rev-vdW-DF2 run on AsSb2P3 (space group #8) finished: E_mix (ref. AsP5 and AsSb5, both Cm) = 53.27 meV atom⁻¹